* Ga6P3AsSb2 (P3m1), germanium-on-antimony substitution (Ge_Sb) (site 2 of 2), site fraction 1/6: r2SCAN unit cell dimension a 4.008 Å, cell length c 19.88 Å, ⟨d_NN⟩ (dopant site, 4-fold coordination) 2.407 Å, lattice volume change on a per-atom basis -1.687 %